Simulation summary

water attack on cluster-modeled InP (In(OH)2(H2O)-PH2) with In-P bond rupture in aqueous solution, no further explicit waters, etchant at 1 mol/L, hydrolysis; DLPNO-CCSD(T)/CBS//B3LYP-D4 plus ωB97M-V/SMD solvation (remark: this method missed its lab check; a lower path may exist; the metal has fewer neighbors than in many solids, so may react far more easily than its film; the metal may hold too few waters; ωB97M-V's barriers on metals are below measured ones); activation free energy at 25 °C (largest rise from the reactants or any earlier minimum): 136.9 kJ mol⁻¹; lg(k/s⁻¹) per bond from Eyring theory in pure H2O at 25 °C: -11.2
oxidative attack of H2O2 on the Si–Si bond of Si(OH)3–SiH3 (a cluster representing silicon) in water, 1 further explicit water, etchant at 1 mol/L, multistep oxidation; ωB97M-V/C-PCM//B3LYP-D4 (remark: this method missed its lab check); activation free energy at 25 °C (largest rise from the reactants or any earlier minimum): 111.7 kJ mol⁻¹; log10 of the per-bond transition state theory rate in s⁻¹ at 25 °C in 1 M etchant: -6.8
wet chemical oxidation of the Ge-Si bond in SiGe (cluster model Ge(SiH3)2F-SiH3) by aqueous H2O2, 3 further explicit waters, etchant at 1 mol/L, an alternative to the lowest path found, multistep oxidation; ωB97M-V/SMD//B3LYP-D4 (remark: this method missed its lab check; ωB97M-V's barriers for Ge and SiGe are far above those from measured etch rates); activation free energy at 25 °C (largest rise from the reactants or any earlier minimum): 108.9 kJ mol⁻¹
the aqueous cleavage of the Ge-H bond of Ge(GeH3)2(SiH3)-H (a cluster model of SiGe) by HF, 3 further explicit waters, etchant at 1 mol/L, direct path with no adduct; LC-ωPBE-D3(BJ)/SMD//B3LYP-D4 (remark: this method missed its lab check; ωB97M-V's barriers for Ge and SiGe are far above those from measured etch rates); activation free energy at 25 °C (largest rise from the reactants or any earlier minimum): 149.3 kJ mol⁻¹; log10 of the per-bond transition state theory rate in s⁻¹ at 25 °C in 1 M etchant: -13.4
aqueous oxidation of the Si-Si bond of Si(OH)-Si across the dimer of a nine-atom cage cut from Si(100) and capped with H (a cluster model of silicon) by H2O2, 3 further explicit waters, etchant at 1 mol/L, multistep oxidation; LC-ωPBE-D3(BJ)/SMD//B3LYP-D4 (remark: this method missed its lab check); activation free energy at 25 °C (largest rise from the reactants or any earlier minimum): 109.7 kJ mol⁻¹; log10 of the per-bond transition state theory rate in s⁻¹ at 25 °C in 1 M etchant: -6.4
wet-etch step in which HF and H3O⁺ in water jointly break the Si-O bond of the SiO2 cluster model Si(OSiH3)(OH)2-OSiH3, 3 further explicit waters, etchant at 1 mol/L, its parts already together, an alternative to the lowest path found, associative path; ωB97M-V/SMD//B3LYP-D4 (remark: this method missed its lab check); activation free energy at 25 °C (largest rise from the reactants or any earlier minimum): 67.9 kJ mol⁻¹
wet-etch step in which aqueous F⁻ breaks the Ge-Sn bond of the GeSn cluster model GeF3-SnH3, 3 further explicit waters, etchant at 1 mol/L, an alternative to the lowest path found, associative path; r2SCAN-D4/SMD//B3LYP-D4 (remark: this method missed its lab check; rough, as a constrained structure stands in for a saddle); activation free energy at 25 °C (largest rise from the reactants or any earlier minimum): 99.2 kJ mol⁻¹
water attack on cluster-modeled InN (In(OH)2(H2O)-NH2) with In-N bond rupture in aqueous solution, 3 further explicit waters, in pure water, hydrolysis; ωB97M-V/C-PCM//B3LYP-D4 (remark: this method missed its lab check; the metal has fewer neighbors than in many solids, so may react far more easily than its film; the metal may hold too few waters; ωB97M-V's barriers on metals are below measured ones); activation free energy at 25 °C (largest rise from the reactants or any earlier minimum): 43.2 kJ mol⁻¹; lg(k/s⁻¹) per bond from Eyring theory in pure H2O at 25 °C: 5.2
hydrolysis of the Si-Si bond in SiH(SiH3)(OH)-SiH3 (a cluster model of silicon) in aqueous solution, 3 further explicit waters, in pure water, an alternative to the lowest path found, direct path with no adduct; ωB97M-V/SMD//B3LYP-D4 (remark: this method missed its lab check); activation free energy at 25 °C (largest rise from the reactants or any earlier minimum): 103.3 kJ mol⁻¹
wet-etch step in which aqueous NH2OH, reacting through its O, breaks the Si-O bond of Si(OH)2F-OSi(OH)3 (cluster model for SiO2), 3 further explicit waters, etchant at 1 mol/L, an alternative to the lowest path found, associative path; ωB97M-V/SMD//B3LYP-D4 (remark: this method missed its lab check); activation free energy at 25 °C (largest rise from the reactants or any earlier minimum): 73.6 kJ mol⁻¹
the aqueous cleavage of the Si-O bond of SiF3-OSi(OH)3 (a cluster model of SiO2) by H3PO4, 3 further explicit waters, etchant at 1 mol/L, an alternative to the lowest path found, associative path; LC-ωPBE-D3(BJ)/SMD//B3LYP-D4 (remark: this method missed its lab check); activation free energy at 25 °C (largest rise from the reactants or any earlier minimum): 63.5 kJ mol⁻¹
rupture of the Hf–O linkage of HfF3–OSi(OH)3 (a molecular model of hafnium silicate) on reaction with H3PO4 in water, 3 further explicit waters, etchant at 1 mol/L, a path on which the metal first binds the new group; ωB97M-V/SMD//B3LYP-D4 (remark: this method missed its lab check; rough, as its top isn't a saddle; the metal has fewer neighbors than in many solids, so may react far more easily than its film; the metal may hold too few waters; ωB97M-V's barriers on metals are below measured ones; forms with a further bridge, which can be much lower, were left out); activation free energy at 25 °C (largest rise from the reactants or any earlier minimum): 64.7 kJ mol⁻¹; log10 of the per-bond transition state theory rate in s⁻¹ at 25 °C in 1 M etchant: 1.5
borosilicate glass B-O scission by H3PO4 (aqueous, cluster model B(OH)2-OSi(OH)3), 3 further explicit waters, etchant at 1 mol/L, an alternative to the lowest path found, associative path; ωB97M-V/SMD//B3LYP-D4 (remark: this method missed its lab check); activation free energy at 25 °C (largest rise from the reactants or any earlier minimum): 52.5 kJ mol⁻¹
aqueous oxidation of the Si-Si bond of SiH2(OH)-Si(GeH3)3 (a cluster model of SiGe) by peracetic acid, 3 further explicit waters, etchant at 1 mol/L, multistep oxidation; ωB97M-V/C-PCM//B3LYP-D4 (remark: this method missed its lab check); activation free energy at 25 °C (largest rise from the reactants or any earlier minimum): 92.0 kJ mol⁻¹; log10 of the per-bond transition state theory rate in s⁻¹ at 25 °C in 1 M etchant: -3.3
aqueous cleavage of the Hf-O bond of Hf(OH)3-OZr(OH)3 (a cluster model of doped or mixed HfO2) by OH⁻, 3 further explicit waters, etchant at 1 mol/L, hydrolysis; r2SCAN-D4/SMD//B3LYP-D4 (remark: this method missed its lab check; the metal has fewer neighbors than in many solids, so may react far more easily than its film; the metal may hold too few waters; ωB97M-V's barriers on metals are below measured ones; forms with a further bridge, which can be much lower, were left out); activation free energy at 25 °C (largest rise from the reactants or any earlier minimum): 45.0 kJ mol⁻¹; log10 of the per-bond transition state theory rate in s⁻¹ at 25 °C in 1 M etchant: 4.9
the aqueous cleavage of the Ga-O bond of GaF2(H2O)-OGa(OH)2(H2O) (a cluster model of Ga2O3) by HF2⁻, 3 further explicit waters, etchant at 1 mol/L, a path on which the metal first binds the new group; PBE0-D3(BJ)/SMD//B3LYP-D4 (remark: this method missed its lab check; the metal has fewer neighbors than in many solids, so may react far more easily than its film; the metal may hold too few waters; ωB97M-V's barriers on metals are below measured ones; forms with a further bridge, which can be much lower, were left out); activation free energy at 25 °C (largest rise from the reactants or any earlier minimum): 20.0 kJ mol⁻¹; log10 of the per-bond transition state theory rate in s⁻¹ at 25 °C in 1 M etchant: 9.3
hydrolysis of the Si-Si bond in Si(SiH3)2(OH)-SiH3 (a cluster model of silicon) in aqueous solution, 6 further explicit waters, in pure water, an alternative to the lowest path found, associative path; r2SCAN-D4/SMD//B3LYP-D4 (remark: this method missed its lab check); activation free energy at 25 °C (largest rise from the reactants or any earlier minimum): 97.7 kJ mol⁻¹
the aqueous cleavage of the Hf-O bond of Hf(OH)3-OZr(OH)3 (a cluster model of doped or mixed HfO2) by acid hydrolysis with H3O⁺, 3 further explicit waters, etchant at 1 mol/L, hydrolysis; ωB97M-V/SMD//B3LYP-D4 (remark: this method missed its lab check; the metal has fewer neighbors than in many solids, so may react far more easily than its film; the metal may hold too few waters; ωB97M-V's barriers on metals are below measured ones; forms with a further bridge, which can be much lower, were left out); activation free energy at 25 °C (largest rise from the reactants or any earlier minimum): 60.0 kJ mol⁻¹; log10 of the per-bond transition state theory rate in s⁻¹ at 25 °C in 1 M etchant: 2.3
aqueous-phase silicon–nitrogen bond hydrolysis assisted by H3PO4 in silicon nitride modeled as the Si(NH2)3-NHSiH3 cluster, 3 further explicit waters, etchant at 1 mol/L, associative path; ωB97M-V/C-PCM//B3LYP-D4 (remark: this method missed its lab check; probably overstates the barrier, as another protonated group would leave first; ωB97M-V's Si-N barriers are far below those from measured etch rates); ΔG‡ at 25 °C (maximum rise in G from the reactants or any prior on- or off-path minimum): 73.7 kJ mol⁻¹; log10 of the per-bond transition state theory rate in s⁻¹ at 25 °C in 1 M etchant: -0.1
Si(GeH3)2(OH)-GeH3 + CH3C(O)OOH reaction in water (Si-Ge bond oxidation, cluster model of SiGe), 3 further explicit waters, etchant at 1 mol/L, multistep oxidation; r2SCAN-D4/SMD//B3LYP-D4 (remark: this method missed its lab check; ωB97M-V's barriers for Ge and SiGe are far above those from measured etch rates); activation free energy at 25 °C (largest rise from the reactants or any earlier minimum): 66.8 kJ mol⁻¹; log10 of the per-bond transition state theory rate in s⁻¹ at 25 °C in 1 M etchant: 1.1
cleavage of the Ge–Si bond by aqueous HF2⁻ in the Ge(SiH3)(OH)2-SiH3 cluster model of SiGe, no further explicit waters, etchant at 1 mol/L, associative path; ωB97M-V/SMD//B3LYP-D4 (remark: this method missed its lab check; with so few waters the separated reactants lie too high, so the etchant seems too reactive; ωB97M-V's barriers for Ge and SiGe are far above those from measured etch rates); activation free energy at 25 °C (largest rise from the reactants or any earlier minimum): 115.9 kJ mol⁻¹; log10 of the per-bond transition state theory rate in s⁻¹ at 25 °C in 1 M etchant: -7.5; log10 of the bimolecular Eyring rate constant per bond (L mol⁻¹ s⁻¹, 25 °C, dilute limit): -7.5
the aqueous cleavage of the W-O bond of WO2(OH)-OWO2OH (a cluster model of WO3) by HF with H3O⁺, 3 further explicit waters, etchant at 1 mol/L, its parts already together, a path on which the metal first binds the new group; ωB97M-V/SMD//B3LYP-D4 (remark: this method missed its lab check; the metal has fewer neighbors than in many solids, so may react far more easily than its film; the metal may hold too few waters; ωB97M-V's barriers on metals are below measured ones; forms with a further bridge, which can be much lower, were left out); activation free energy at 25 °C (largest rise from the reactants or any earlier minimum): 49.0 kJ mol⁻¹; per-bond log10 TST rate (rate in s⁻¹) for 1 M preassociated etchant at T = 25 °C: 4.2
wet-etch step in which aqueous F⁻ breaks the Si-O bond of the SiO2 cluster model SiF3-OSiH3, 3 further explicit waters, etchant at 1 mol/L, an alternative to the lowest path found, associative path; ωB97M-V/SMD//B3LYP-D4 (remark: this method missed its lab check; rough, as a constrained structure stands in for a saddle); activation free energy at 25 °C (largest rise from the reactants or any earlier minimum): 46.1 kJ mol⁻¹
Si-N cleavage by F⁻(aq) + NH4⁺(aq) in SiF3-NHSiH3 (SiN cluster model), 3 further explicit waters, etchant at 1 mol/L, its parts already together, associative path; r2SCAN-D4/SMD//B3LYP-D4 (remark: this method missed its lab check; ωB97M-V's Si-N barriers are far below those from measured etch rates); activation free energy at 25 °C (largest rise from the reactants or any earlier minimum): 38.6 kJ mol⁻¹; per-bond log10 TST rate (rate in s⁻¹) for 1 M preassociated etchant at T = 25 °C: 6.0
hydrolysis of the Si–O bond in SiH2(OSiH3)–OSiH3 (hydrogen silsesquioxane cluster model) in water, 3 further explicit waters, in pure water, associative path; LC-ωPBE-D3(BJ)/SMD//B3LYP-D4 (remark: this method missed its lab check); activation free energy at 25 °C (largest rise from the reactants or any earlier minimum): 73.3 kJ mol⁻¹; lg(k/s⁻¹) per bond from Eyring theory in pure H2O at 25 °C: -0.1
aqueous cleavage of the Si-Si bond of SiH(OSiH3)2-SiH3 (a cluster model of silicon's native oxide) by water, 3 further explicit waters, in pure water, associative path; ωB97M-V/C-PCM//B3LYP-D4 (remark: this method missed its lab check); activation free energy at 25 °C (largest rise from the reactants or any earlier minimum): 111.2 kJ mol⁻¹; lg(k/s⁻¹) per bond from Eyring theory in pure H2O at 25 °C: -6.7
the aqueous oxidation of the Ge-Si bond of GeH3-SiH3 (a cluster model of SiGe) by H2O2, 3 further explicit waters, etchant at 1 mol/L, multistep oxidation; PBE0-D3(BJ)/SMD//B3LYP-D4 (remark: this method missed its lab check; ωB97M-V's barriers for Ge and SiGe are far above those from measured etch rates); activation free energy at 25 °C (largest rise from the reactants or any earlier minimum): 121.7 kJ mol⁻¹; log10 of the per-bond transition state theory rate in s⁻¹ at 25 °C in 1 M etchant: -8.5
cleavage of the Si–O bond by aqueous NH2O⁻ in the SiF3-OSiH3 cluster model of SiO2, 3 further explicit waters, etchant at 1 mol/L, associative path; ωB97M-V/SMD//B3LYP-D4 (remark: this method missed its lab check); activation free energy at 25 °C (largest rise from the reactants or any earlier minimum): 58.3 kJ mol⁻¹; log10 of the per-bond transition state theory rate in s⁻¹ at 25 °C in 1 M etchant: 2.6
hydrolysis of the Si–C bond of Si(OH)3-CH3 (a low-k organosilicate cluster model) in aqueous solution, 3 further explicit waters, in pure water, associative path; DLPNO-CCSD(T)/CBS//B3LYP-D4 plus ωB97M-V/SMD solvation (remark: this method missed its lab check); activation free energy at 25 °C (largest rise from the reactants or any earlier minimum): 220.0 kJ mol⁻¹; lg(k/s⁻¹) per bond from Eyring theory in pure H2O at 25 °C: -25.7
aqueous cleavage of the Ga-O bond of Ga(OH)2(H2O)-OIn(OH)2(H2O) (a cluster model of an oxide of In, Ga, Zn or Sn, such as IGZO or ITO) by H2O2 (keeping its O-O bond), 3 further explicit waters, etchant at 1 mol/L, a path on which the metal first binds the new group; ωB97M-V/SMD//B3LYP-D4 (remark: this method missed its lab check; the metal has fewer neighbors than in many solids, so may react far more easily than its film; the metal may hold too few waters; ωB97M-V's barriers on metals are below measured ones; forms with a further bridge, which can be much lower, were left out); activation free energy at 25 °C (largest rise from the reactants or any earlier minimum): 38.5 kJ mol⁻¹; log10 of the per-bond transition state theory rate in s⁻¹ at 25 °C in 1 M etchant: 6.1
aqueous cleavage of the Si-H bond of Si(SiH3)3-H (a cluster model of silicon) by HF with HCl, 3 further explicit waters, etchant at 1 mol/L, its parts already together, direct path with no adduct; PBE0-D3(BJ)/SMD//B3LYP-D4 (remark: this method missed its lab check); activation free energy at 25 °C (largest rise from the reactants or any earlier minimum): 102.9 kJ mol⁻¹; per-bond log10 TST rate (rate in s⁻¹) for 1 M preassociated etchant at T = 25 °C: -5.2
the aqueous cleavage of the Si-Cl bond of Si(SiH3)3-Cl (a cluster model of silicon after a halogen's etch) by acid hydrolysis with H3O⁺, 3 further explicit waters, etchant at 1 mol/L, associative path; PBE0-D3(BJ)/SMD//B3LYP-D4 (remark: this method missed its lab check; probably too high, as the hydronium must stay beside the bond); activation free energy at 25 °C (largest rise from the reactants or any earlier minimum): 79.7 kJ mol⁻¹; log10 of the per-bond transition state theory rate in s⁻¹ at 25 °C in 1 M etchant: -1.2